{"formula": "Mg2Cd2S3Te", "sg": "P3m1", "case": "P at the Te position (PTe), 1 out of 4", "xc": "BEEF-vdW", "remark": "doubtful: the moment doesn't fit the electron count, so bands are partly filled on this k-mesh", "net spin moment of the cell [μB]": 0.557, "largest spin moment on one atom [μB]": 0.099}
{"formula": "zinc-blende BeO", "case": "N at the O position (NO), 1 out of 27", "xc": "DFT-LDA", "net spin moment of the cell [μB]": 0.999, "largest spin moment on one atom [μB]": 0.424}
{"formula": "InAl6N7", "sg": "Imm2", "case": "Mg substituting for Al (site 2 of 3), 8.33% Mg", "xc": "vdW-DF2", "remark": "doubtful: the moment doesn't fit the electron count, so bands are partly filled on this k-mesh", "net spin moment of the cell [μB]": 0.897, "largest spin moment on one atom [μB]": 0.147}
{"formula": "GaAl7Sb8", "sg": "P3m1", "case": "Ti at the Al position (TiAl) (site 3 of 7), 1 out of 21", "xc": "GGA-PBEsol", "net spin moment of the cell [μB]": 1, "largest spin moment on one atom [μB]": 0.838}
{"formula": "Ag3MnP2O8", "sg": "P-1", "case": "neutral O monovacancy (VO) (site 4 of 4), 42-atom supercell", "xc": "r2SCAN meta-GGA", "net spin moment of the cell [μB]": 12, "largest spin moment on one atom [μB]": 3.564}
{"formula": "Ba2SrSeO6", "sg": "Fm-3m", "case": "Br at the O position (BrO), 1 out of 24", "xc": "r2SCAN+D3(BJ)", "net spin moment of the cell [μB]": 1, "largest spin moment on one atom [μB]": 0.155}
{"formula": "SrWO4", "sg": "C2/c", "case": "Ge at the W position (GeW), 1 out of 4", "xc": "r2SCAN meta-GGA", "net spin moment of the cell [μB]": 1.999, "largest spin moment on one atom [μB]": 0.602}
{"formula": "Ni3V2O8", "sg": "Cmce", "case": "Hf substituting for V, 1 in 4", "xc": "mBJ", "net spin moment of the cell [μB]": 11, "largest spin moment on one atom [μB]": 1.761}
{"formula": "Bi2Sb2S3Te3", "case": "neutral Bi on the Te site (BiTe) (next to 2 Bi and 1 Sb) in a sheet, 20-atom supercell", "xc": "r2SCAN meta-GGA", "remark": "doubtful: the moment doesn't fit the electron count, so bands are partly filled on this k-mesh", "net spin moment of the cell [μB]": 0.557, "largest spin moment on one atom [μB]": 0.068}
{"formula": "Ta3S5", "sg": "P1", "case": "Cl substituting for S (site 10 of 10), 10% Cl", "xc": "DFT-LDA", "remark": "doubtful", "net spin moment of the cell [μB]": 0.000, "largest spin moment on one atom [μB]": 0.000}
{"formula": "AgBC4N4", "sg": "P-43m", "case": "Ti substituting for Ag, 1 in 4", "xc": "GGA-PBEsol", "net spin moment of the cell [μB]": 1, "largest spin moment on one atom [μB]": 0.484}
{"formula": "alpha-PbO", "sg": "P4/nmm", "case": "Mn substituting for Pb, 1 in 16", "xc": "rVV10", "remark": "doubtful: the moment doesn't fit the electron count, so bands are partly filled on this k-mesh", "net spin moment of the cell [μB]": 3.148, "largest spin moment on one atom [μB]": 2.787}